{"formula": "CoV12", "sg": "R-3m", "xc": "r2SCAN", "formation energy [eV/atom]": 0.05}
{"formula": "Ni9Ge2Si", "sg": "P4/mmm", "xc": "r2SCAN", "formation energy [eV/atom]": -0.31}
{"formula": "BiAgS2", "sg": "I4_1/amd", "xc": "r2SCAN", "formation energy [eV/atom]": -0.28, "measured": "BiAgS2 (phase not stated): formation enthalpy -118.6 kJ/mol (298 K, EMF)"}
{"formula": "PaK5F9", "sg": "Cmc2_1", "xc": "r2SCAN", "formation energy [eV/atom]": -3.41}
{"formula": "YBa5", "sg": "P4/mmm", "xc": "r2SCAN", "formation energy [eV/atom]": 0.11}
{"formula": "Ca3Pd3Pt", "sg": "Cmcm", "xc": "r2SCAN", "formation energy [eV/atom]": -0.71}
{"formula": "Mn2Se3S", "sg": "P-3m1", "xc": "r2SCAN+rVV10", "formation energy [eV/atom]": -0.71}
{"formula": "YKP4O12", "sg": "P2_1", "xc": "r2SCAN", "formation energy [eV/atom]": -2.66}
{"formula": "Pt3Ni4V2", "sg": "P-1", "xc": "r2SCAN", "formation energy [eV/atom]": -0.31}
{"formula": "BaZrS3", "sg": "P63/mmc", "xc": "r2SCAN+rVV10", "formation energy [eV/atom]": -2.08}
{"formula": "C10H10N2O3", "sg": "P-1", "xc": "r2SCAN+rVV10", "formation energy [eV/atom]": -0.34}
{"formula": "NiCu2Zn6", "sg": "P-3m1", "xc": "r2SCAN", "formation energy [eV/atom]": -0.10}
{"formula": "W2TmErN6", "sg": "C2/c", "xc": "r2SCAN", "formation energy [eV/atom]": -1.24}
{"formula": "BaGeSb", "sg": "P-6m2", "xc": "r2SCAN+rVV10", "formation energy [eV/atom]": -0.68}
{"formula": "Ca3PBr3", "sg": "I4_132", "xc": "r2SCAN+rVV10", "formation energy [eV/atom]": -2.05}
{"formula": "Ti5Pd4Cu", "sg": "Pmmm", "xc": "r2SCAN", "formation energy [eV/atom]": -0.45}